At the HISS level, a thin (100)-oriented layer of Pt5Ti (thickness ≈ 10 Å, Ir substituted for the outermost Pt) shows a DOS near EF (about ±0.2 eV) of 0.670 states/eV per atom.
At the DFT-HSE06 level, a (100) slab of Zn7Mg2Sr3 [#12] (d_slab = 9.3 Å) shows a DOS near EF (about ±0.2 eV) of 0.491 states/eV per atom.